First-principles data

Within scalar-relativistic CCSD(T), a pair of neutral N and V atoms in vacuum (lowest potential curve found, separated-atom asymptote set to zero) (remark: not checked against measurements) is found to have an interaction energy (0.8 Å apart) of 59.42 eV, an interaction energy (0.9 Å apart) of 31.06 eV, an interaction energy (1 Å apart) of 15.37 eV, an interaction energy (1.1 Å apart) of 6.298 eV, an interaction energy (1.2 Å apart) of 0.905 eV and an interaction energy (1.3 Å apart) of -2.229 eV.